Simulation summary

r²SCAN+rVV10 run on an adatom of H on free-standing monolayer WS2 (2H) under 2% biaxial tension (remark: not checked against measurements) finished: binding energy of the free neutral atom to the sheet (positive if bound) = 0.52 eV
r²SCAN+rVV10 run on phosphorus ad-atom on a single freestanding sheet of 2H-phase MoS2 (remark: the same atoms are lower as another defect; not checked against measurements) finished: binding energy of the free neutral atom to the sheet (positive if bound) = 0.78 eV
rev-vdW-DF2 run on antimony ad-atom on a single freestanding sheet of 2H-phase MoTe2 (remark: not checked against measurements) finished: binding energy of the free neutral atom to the sheet (positive if bound) = 0.58 eV
rev-vdW-DF2 run on in-layer tungsten interstitial in freestanding single-layer 2H-WSe2 biaxially compressed by 2% (remark: the same atoms are lower as another defect; not checked against measurements) finished: binding energy of the free neutral atom to the sheet (positive if bound) = 2.35 eV
rev-vdW-DF2 run on Ni interstitial within a freestanding 2H-MoSe2 monolayer (remark: the same atoms are lower as another defect; not checked against measurements) finished: binding energy of the free neutral atom to the sheet (positive if bound) = 2.62 eV
r²SCAN+rVV10 run on single K atom adsorbed on suspended single-layer black phosphorus (remark: depends on the cell's size; a carrier spreads over the cell; not checked against measurements) finished: binding energy of the free neutral atom to the sheet (positive if bound) = 2.01 eV